| compound | method | remark | result |
|---|---|---|---|
| a-Hf14.2Sc12.8Zr8.5O64.5 | r2SCAN with HSE06's shift | a learned potential made the glass | calculated optical band gap (Tauc) 5.211 eV; n at 633 nm 2.150 |
| amorphous Si44Ge19Te37 | r2SCAN with HSE06's shift | a learned potential made the glass; this method failed a lab check: Tauc gap, between like materials | calculated optical band gap (Tauc) 0.801 eV |
| a-Hf19.9Al7.7Sc5.5Mg3.7O63.2 | r2SCAN with HSE06's shift | a learned potential made the glass | calculated optical band gap (Tauc) 5.490 eV; n at 633 nm 2.002 |
| a-Al25.7Ta4.9Zr3.7Sc3O62.7 | r2SCAN with HSE06's shift | a learned potential made the glass | calculated optical band gap (Tauc) 5.162 eV; n at 633 nm 1.858 |
| glassy 38.9Ta2O5–40.3SiO2–20.8HfO2 (mol%) | r2SCAN with HSE06's shift | a learned potential made the glass | calculated optical band gap (Tauc) 4.936 eV; n at 633 nm 1.899 |
| a-Si19.9Ca11.5Al6.9O61.7 | r2SCAN with HSE06's shift | a learned potential made the glass | calculated optical band gap (Tauc) 6.432 eV; n at 633 nm 1.589 |
| a-Si20.4B11.6Ba8O47.4N12.6 | r2SCAN with HSE06's shift | a learned potential made the glass | calculated optical band gap (Tauc) 5.159 eV; n at 633 nm 1.650 |
| a-Si37.2Al2.8O22.8N37.2 | r2SCAN with HSE06's shift | a learned potential made the glass | calculated optical band gap (Tauc) 5.136 eV; n at 633 nm 1.862 |
| a-Ta15.6Hf7.5La6.2W1.9O68.8 | r2SCAN with HSE06's shift | a learned potential made the glass | calculated optical band gap (Tauc) 4.677 eV; n at 633 nm 2.066 |
| amorphous Si61Al25B14 oxide | r2SCAN with HSE06's shift | a learned potential made the glass | calculated optical band gap (Tauc) 6.841 eV; n at 633 nm 1.496 |
| amorphous La49Hf28Zr23 oxide | r2SCAN with HSE06's shift | a learned potential made the glass | calculated optical band gap (Tauc) 5.312 eV; n at 633 nm 2.096 |
| a-Ti18.8La17.4O63.8 | r2SCAN with HSE06's shift | a learned potential made the glass | calculated optical band gap (Tauc) 4.384 eV; n at 633 nm 2.174 |
| a-Ti21.5Nb10.1O68.4 | r2SCAN with HSE06's shift | a learned potential made the glass | calculated optical band gap (Tauc) 4.067 eV; n at 633 nm 2.346 |
| a-Ge27.6Al4.1Ti2.4O66 | r2SCAN with HSE06's shift | a learned potential made the glass | calculated optical band gap (Tauc) 5.013 eV; n at 633 nm 1.651 |
| a-Hf13.9Si12.8Al8O65.3 | r2SCAN with HSE06's shift | a learned potential made the glass | calculated optical band gap (Tauc) 5.929 eV; n at 633 nm 1.785 |
| amorphous silicon-tellurium-selenium (33 at.% Si, 10 at.% Te and 57 at.% Se) | r2SCAN with HSE06's shift | a learned potential made the glass; this method failed a lab check: Tauc gap, between like materials | calculated optical band gap (Tauc) 2.272 eV |
| a-Hf24.4Ba6.6La5.5O63.6 | r2SCAN with HSE06's shift | a learned potential made the glass | calculated optical band gap (Tauc) 5.484 eV; n at 633 nm 1.999 |
| amorphous La76Sc24 oxide | r2SCAN with HSE06's shift | a learned potential made the glass | calculated optical band gap (Tauc) 5.024 eV; n at 633 nm 2.094 |
| a-Hf16.2La13.6Al7O63.2 | r2SCAN with HSE06's shift | a learned potential made the glass | calculated optical band gap (Tauc) 5.545 eV; n at 633 nm 2.005 |
| amorphous arsenic-antimony-tellurium (22 at.% As, 39 at.% Sb and 39 at.% Te) | r2SCAN with HSE06's shift | a learned potential made the glass; this method failed a lab check: Tauc gap, between like materials | calculated optical band gap (Tauc) 0.571 eV |
| a-Hf19.7Si13.7O66.7 | r2SCAN with HSE06's shift | a learned potential made the glass | calculated optical band gap (Tauc) 5.903 eV; n at 633 nm 1.840 |
| amorphous germanium-selenium-sulfur (28 at.% Ge, 62 at.% Se and 10 at.% S) | r2SCAN with HSE06's shift | a learned potential made the glass; this method failed a lab check: Tauc gap, between like materials | calculated optical band gap (Tauc) 1.835 eV |
| amorphous germanium-tellurium-sulfur (40 at.% Ge, 31 at.% Te and 29 at.% S) | r2SCAN with HSE06's shift | a learned potential made the glass; this method failed a lab check: Tauc gap, between like materials | calculated optical band gap (Tauc) 0.772 eV |
| amorphous tin-germanium-selenium (5 at.% Sn, 26 at.% Ge and 69 at.% Se) | r2SCAN with HSE06's shift | a learned potential made the glass; this method failed a lab check: Tauc gap, between like materials | calculated optical band gap (Tauc) 1.610 eV |
| amorphous Ta41Zr29Hf24Y6 oxide | r2SCAN with HSE06's shift | a learned potential made the glass | calculated optical band gap (Tauc) 4.803 eV; n at 633 nm 2.147 |
| amorphous As29In17Se54 | r2SCAN with HSE06's shift | a learned potential made the glass; this method failed a lab check: Tauc gap, between like materials | calculated optical band gap (Tauc) 1.412 eV |
| amorphous Ta95La5 oxide | r2SCAN with HSE06's shift | a learned potential made the glass | calculated optical band gap (Tauc) 4.609 eV; n at 633 nm 2.118 |
| amorphous germanium-antimony-selenium (31 at.% Ge, 31 at.% Sb and 38 at.% Se) | r2SCAN with HSE06's shift | a learned potential made the glass; this method failed a lab check: Tauc gap, between like materials | calculated optical band gap (Tauc) 0.603 eV |
| a-Hf28.3Si3.4La2O66.3 | r2SCAN with HSE06's shift | a learned potential made the glass | calculated optical band gap (Tauc) 5.502 eV; n at 633 nm 2.043 |
| a-Si18.3P9.3Li8.3O64.1 | r2SCAN with HSE06's shift | a learned potential made the glass | calculated optical band gap (Tauc) 7.306 eV; n at 633 nm 1.495 |
| amorphous germanium-silicon-tellurium-selenium (6 at.% Ge, 28 at.% Si, 19 at.% Te and 47 at.% Se) | r2SCAN with HSE06's shift | a learned potential made the glass; this method failed a lab check: Tauc gap, between like materials | calculated optical band gap (Tauc) 1.712 eV |
| a-Hf27.7Zr3.4Al2.7O66.2 | r2SCAN with HSE06's shift | a learned potential made the glass | calculated optical band gap (Tauc) 5.418 eV; n at 633 nm 2.076 |